Calculated properties

surface reaction cyclo[C(CH$_{2}$CH$_{3}$)CH$_{2}$CH$_{2}$CH$_{2}$CH$_{2}$CH](ads) → cyclo[C(CH$_{2}$CH$_{3}$)CH$_{2}$CH$_{2}$CH$_{2}$CHCH](ads) + H(ads) on Ru(10-11) / RPBE//rev-vdW-DF2 (remark: not checked against measurements) / Δ$_{r}$E for separately adsorbed species -0.52 eV
the reaction MoOI3* → MoOI2* + I* on Mo(110) precovered with 8.0 O per nm², 1.12 nm² cell / rev-vdW-DF2 (remark: this method puts whole depositions too far uphill; the layer rearranges into a higher form than its reference, and a lower one may exist) / Δ$_{r}$E for separately adsorbed species -0.23 eV
amorphous Ta2O5 with 4.7 OH per nm², reaction [C4H9S]* + MoCl5 → Cl* + [C4H9S]MoCl4 at a full inhibitor layer of butanethiol (bound by BuSH + OH* → C4H9S* + H2O; 3.1 per nm²), 1.27 nm² cell / r2SCAN+rVV10 (remark: not checked against measurements; one patch of a glass that a learned potential made; other bonds change too; the separated products may be too high; the slab has a lower form) / overall energy change of reaction from isolated reactants to isolated products -0.49 eV
CH$_{3}$CH(ads) → CH$_{3}$C(ads) + H(ads) on the Rh(211) surface / optB88-vdW//rev-vdW-DF2 (remark: not checked against measurements) / Δ$_{r}$E for separately adsorbed species -0.49 eV
decomposition Ti(C$_{2}$H$_{5}$)Cl$_{3}$* → Ti(C$_{2}$H$_{4}$)Cl$_{3}$* + H* over Al-terminated γ-TiAl(110) / optB88-vdW//rev-vdW-DF2 (remark: this method puts whole depositions too far uphill) / Δ$_{r}$E for separately adsorbed species 0.10 eV
non-crystalline Al$_{2}$O$_{3}$ with 7.2 surface OH groups per square nanometer, reaction [C2H3O2]* + Hf(NMe2)4 → NMe2* + [C2H3O2]Hf(NMe2)3* (Hf(NMe2)4 = tetrakis(dimethylamido)hafnium) at a full inhibitor layer of acetic acid (bound by AcOH + OH* → C2H3O2* + H2O; 5.4 per nm²), less one molecule per cell,, in-plane cell area 1.11 nm² / HSE06-D3(BJ)//r2SCAN+rVV10 (remark: not checked against measurements; in the adsorbed product the ligand only bridges to the surface; one patch of a glass that a learned potential made; the reference layer relaxed to a lower form; the slab has a lower form) / reaction energy with the products still adsorbed, referenced to the separated reactants -0.63 eV
α-cristobalite SiO2(101) with 4.9 single silanols per nm², reaction O-InMe2* + O → O-InMe(CH2)* + OH (hydrogen abstraction by a radical; following O-H* + InMe3 → O-InMe2* + CH4; the grafted In is bonded to one O and one OH of the surface), 1.63 nm² cell / r2SCAN+rVV10 (remark: not checked against measurements) / ΔE from infinitely separated reactants to infinitely separated products -0.17 eV / ΔE (separated reactants → adsorbed products, before desorption) -0.51 eV / energy change on desorption of the product molecule (adsorbed → gas) 0.33 eV
SiH$_{2}$I$_{2}$(ads) → SiHI$_{2}$(ads) + H(ads) on Si-terminated CoSi$_{2}$(111) / rev-vdW-DF2 (remark: not checked against measurements) / Δ$_{r}$E for separately adsorbed species -1.18 eV
F-terminated m-HfO$_{2}$(-111) (18.3 F nm⁻²), etch step *HfF5 + *O + HF(g) + HF(g) → *HfF5-F + *O-H + HF(g) (HF splitting its H-F bond over HfF5 and O, with a second HF as the proton's relay), 1.31 nm² slab cell / ωB97M-V//r2SCAN+rVV10 (remark: not checked against measurements; other bonds change too; the product isn't quite the equation's; the surface is metastable, as it has a lower form) / ΔE$_{r}$ from isolated reactants to desorbed products 0.13 eV / reaction energy before product desorption, relative to the separated reactants -0.35 eV / energy of the desorbed gaseous product relative to its adsorbed state 0.48 eV
the reaction CH2CHCHC* → CHCHCHC* + H* on N/Ti-terminated TiN(100) / rev-vdW-DF2 (remark: not checked against measurements) / Δ$_{r}$E for separately adsorbed species 1.02 eV
a-Si$_{3}$N$_{4}$ with 4.3 NH$_{2}$/nm² and 4.3 NH/nm², etch step (*N)2SiF2 + H2O(g) → (*N)SiF2(OH) + *NH (H2O breaking the Si-N back bond; once the site has reacted with 1 HF; the site also has a dative bond to *NH), at the Si that starts bonded to F at 1.64, F at 1.68, N at 1.86, N at 1.96 and N at 1.97 Å, whose 1.96 Å bond breaks, 1.16 nm² cell / r2SCAN+rVV10 (remark: not checked against measurements; one patch of a glass that a learned potential made; one site of one small amorphous model; other bonds change too; the surface is metastable, as it has a lower form) / energy of reaction from isolated reactants to product at the most favorable site sampled -4.00 eV
the reaction IrH(PF3)4* → IrH(PF3)3* + PF3* on Ir(111) / optB88-vdW//rev-vdW-DF2 (remark: this method puts whole depositions too far uphill) / Δ$_{r}$E for separately adsorbed species -3.16 eV
clean W(110), reaction [C2H6N]* + HfCpCl3 → Cl* + [C2H6N]Hf(C5H5)Cl2 (HfCpCl3 = trichloro(cyclopentadienyl)hafnium) at a full inhibitor layer of bis(dimethylamino)dimethylsilane (bound by SiMe2(NMe2)2 → SiC4H12N* + C2H6N*; 1.3 per nm²), in-plane cell area 1.48 nm² / rev-vdW-DF2//r2SCAN+rVV10 (remark: not checked against measurements; the separated products may be too high) / overall energy change of reaction from isolated reactants to isolated products -0.10 eV
Mo((CH$_{3}$)$_{3}$CNH)(NH)(ad) → Mo(NH)(ad) + (CH$_{3}$)$_{3}$CNH(ad) (β-Mo$_{2}$N(001) slab, Mo/N termination) / rev-vdW-DF2 (remark: this method puts whole depositions too far uphill; the program warned about an electronic state) / Δ$_{r}$E for separately adsorbed species 1.02 eV
Si$_{40}$C$_{44}$H$_{60}$ model of a-SiC:H at 42 at% H, reaction Si-CH3 + NH3 → Si-NH2 + CH4 of one molecule with one Si-CH3 bond, averaged over 3 representative bonds / rev-vdW-DF2 on r2SCAN+rVV10 geometries (remark: the same calculation in r2SCAN+rVV10 missed its lab check on reaction energies; the glass is a bond-switching model) / reaction energy ΔE (from the isolated molecule and bare glass, byproduct released as gas, negative if favorable) -0.68 eV
CHCHCCHO(ads) → CHCHCCH(ads) + O(ads) on the Cu(111) surface / optB88-vdW//rev-vdW-DF2 (remark: not checked against measurements) / Δ$_{r}$E for separately adsorbed species 0.95 eV